Calculated properties

At the PBE level, ordered W0.5Mo0.5N in P3m1 (P3m1 atomic arrangement with 6% mixed pairs) shows a mass per unit volume of 12.56 g cm⁻³, an avg. NN distance rNN of 2.165 Å, a cell length a of 2.859 Å and a lattice constant c of 23.00 Å.

According to optB86b-vdW, Cd6SSe3Te2 in C2/m has a density of states within about 0.4 eV of the Fermi energy of 0.292 states/eV per atom.

At the r²SCAN level, an ultrathin sheet of ordered In0.5Ga0.5S (biaxially strained in plane by -3%) (remark: doubtful) shows an electron affinity (EA) of 4.19 eV.

According to PBEsol, ordered Hf0.25Ti0.75O2 in Pm has an effective mass of electrons of 1.68 m₀.